DFT results

| Formula | Symmetry | Case | experiment | Method | Remark | E_form [eV/atom] |
|---|---|---|---|---|---|---|
| Ti8Co5Ir3 | I4/mmm | - | - | PET-OMat-S (machine-learned potential) | - | -0.6 |
| Bi6Cu2SiGeSe14 | P3 | - | - | GGA-PBEsol | - | -0.3 |
| TiSn4S8Se2 | C2/m | - | - | r2SCAN+D3(BJ) | - | -0.7 |
| Ti3Se2 | I4/mmm | nanosheet, layer count 1 | - | r²SCAN | doubtful: it includes the strain energy of another functional's geometry | -1.0 |
| Mn3Fe2Ge3 | P6_3/mcm | - | - | MACE-MPA-0 (machine-learned potential) | - | -0.1 |
| Zr4GaC2P | P-6m2 | - | - | SCAN | doubtful: it includes the strain energy of another functional's geometry | -1.1 |
| AuTlBr4 | C2/m | - | - | SG4 | doubtful: it includes the strain energy of another functional's geometry | -0.5 |
| In2Te | Cmcm | - | In2Te (phase not stated): formation enthalpy -19.1 kcal/mol (298 K) | r²SCAN | - | -0.3 |
| Pb4Sn4Te5Se3 | Cm | - | - | rev-vdW-DF2 | - | -0.4 |
| TiV2Nb2Cr2 | C2/m | - | - | mBEEF | doubtful: it includes the strain energy of another functional's geometry | 0.1 |
| Ba2CaTaO6 | C2/m | - | - | SevenNet-0 (machine-learned potential) | - | -2.9 |
| Fr3KCl4 | Cmmm | - | - | HSE | - | -2.0 |